First-principles data

crystal  symmetry  theory  result
TiMo₂B₄  Immm, orthorhombic  HSE06 hybrid DFT  calculated energy gap 0.00 eV
La5Si  Cmmm  r2SCAN+D3(BJ)-ATM  cell volume per atom 31.0 Å³/atom